Calculated properties

PW91 predicts that a (110)-oriented surface of CsCl-type MgRh (8.7 Å slab) has a near-Fermi-level density of states (DOS, window half-width ≈ 0.2 eV) of 0.868 states/eV per atom.